Compound, Symmetry, Method, "Near-Fermi-level density of states (DOS, window half-width ≈ 0.4 eV) [states/eV per atom]"
La-Ga-Al compound LaGa6Al, P4/mmm, r²SCAN, 0.319